First-principles data

[PET-OMat-S (machine-learned potential)] AuNi₂VS₄ (gold nickel vanadium sulfide) (space group P-42m, #111): formation energy = -0.53 eV per atom
[GGA-PBEsol] Mn-Pd-Ni compound MnPd₂Ni₆ (space group C2/m, #12): D_calc = 9.818 g cm⁻³, nearest-neighbor distance averaged over all atoms = 2.468 Å, lattice parameter along the a axis = 10.81 Å, unit cell dimension b = 3.566 Å, c-axis length = 5.727 Å, conventional unit-cell parameter β = 108.2 degrees
[r²SCAN] Zr₄Ti₂BSb₂ (space group Amm2, #38), ε_biax = +1% in the (100) plane: lattice parameter along the a axis = 3.723 Å, unit cell dimension b = 12.80 Å, c-axis length = 7.381 Å, D_calc = 6.749 g cm⁻³, nearest-neighbor distance averaged over all atoms = 2.693 Å, smallest first-neighbour distance of zirconium = 2.561 Å
[vdW-DF-C09] Ti2InGe (space group P4/mmm): density of states within about 0.2 eV of the Fermi energy = 0.504 states/eV per atom, average Fermi velocity = 3.931 10⁵ m/s
[GGA-PBEsol] Co₄Ga₃Ge (cobalt gallium germanide) (space group P4/mmm, #123): magnetization M = 0.18 μB per atom
[r²SCAN] orthorhombic-I hafnia (space group Pbca, #61): calculated lowest direct bandgap = 5.021 eV; vs experimental value: HfO2 (phase not stated): smallest direct gap 5.9 eV
[Vashishta (force field)] low cristobalite (silicon dioxide), +4.5% [001]/[100] shear strain: strain energy E_s = 2.665 meV per atom, τ = 1.403 GPa
[DD-RSH-CAM] RbTaP2O8 (space group C2/m), +1% uniaxial strain along [001]: calculated lowest direct bandgap = 7.425 eV